the Sc-Rh-Au compound Sc6Rh5Au [Cmmm, orthorhombic] was studied in r2SCAN meta-GGA, where its wavelength (dip in reflectance) equals 430 nm and its reflectance (dip in reflectance) equals 29 %.
scandium zirconium nitride (ScZrN2) [R-3m, rhombohedral] was studied in r2SCAN meta-GGA, where its wavelength (dip in reflectance) equals 490 nm and its reflectance (dip in reflectance) equals 2 %.
Within r2SCAN meta-GGA, the Ca-Ir-Ga compound Ca2Ir2Ga [C2/c, monoclinic] is found to have a wavelength (dip in reflectance) of 430 nm and a reflectance (dip in reflectance) of 43 %.
Within r2SCAN meta-GGA, Al1 Hf2 Ir2 Ni2 Zn1 [P-4m2, tetragonal] is found to have a wavelength (dip in reflectance) of 580 nm and a reflectance (dip in reflectance) of 37 %.